orthorhombic lead monoxide [Pmn21], 2D form, 1L
functional: DFT-LDA
me*: 0.31 m₀

orthorhombic tantalum(V) oxide [Cmmm], N substitutional on O (NO) (site 3 of 3), +0.8% equibiaxial strain parallel to (001), N doping level 5%
functional: DFT (PBE)
net spin magnetic moment per cell: 1 Bohr magnetons
maximum local spin moment: 0.467 Bohr magnetons

rhombohedral AlYLa2O6 [R-3], N substitutional on O (NO), dopant: N, 16.7%
functional: DFT (PBEsol)
net spin magnetic moment per cell: 1 Bohr magnetons
maximum local spin moment: 0.514 Bohr magnetons

akimotoite (magnesium metasilicate) [R-3], (10-11) surface plane, 7.9 Å slab
functional: PBE0@PBE
ionization potential (IP): 7.3 eV

CdTeMoO6 [P-421m]
functional: HSE06@PBE
calculated lowest direct bandgap: 4.718 eV
experiment: band gap 3.59 eV (tetragonal)

rock-salt lead(II) telluride (001) [Fm-3m], 13.1 Å slab
functional: DFT-LDA
CBM depth below vacuum: 4.0 eV
experiment: PbTe (cubic, Fm-3m): electron affinity 4.6 eV (298 K)

hexagonal Ga2TeSe [P63mc], 2D form, 3-layer stack
functional: PET-OMat-S+D3(BJ) (machine-learned potential)
energy of cleavage: 0.3 J/m^2

beta-Cu2P2O7 [C2/m], (110) surface, 15.6 Å film
functional: DFT (r2SCAN)
remark: doubtful: it includes the strain energy of another functional's geometry
γ_surf: 0.5 J/m^2

delta-gallium(II) selenide [P63mc], 2D form, 1L
functional: HSE06@PBE
CBM depth below vacuum: 3.5 eV
experiment: GaSe (phase not stated): electron affinity 3.35 eV

monoclinic MoWS2Se2 [Cm]
functional: PBE+D3(BJ)
average interlayer spacing: 6.217 Å

trigonal VNbN2 (11-20) [P3m1], 4.6 Å slab
functional: WC
calculated E_gap: 0.0 eV

monoclinic TiVHf2Si4 [Pm], Mo substitutional on vanadium (Mo(V)), substituted fraction x = 1/4
functional: DFT (r2SCAN)
electronic DOS in a window of about ±0.4 eV centered on the Fermi energy: 0.438 states/eV per atom